Computed values

BiRuSe [P21/c], N on Se's site / r²SCAN with HSE06 band edges / no-phonon line energy for hole trapping by the defect in charge state -1: 0.65 eV / lattice reorganization energy λ (h⁺ capture, initial q = -1): 0.09 eV / E_em (radiative h⁺ capture, initial charge -1): 0.56 eV / emission FWHM at room temperature for hole capture in charge state -1: 0.16 eV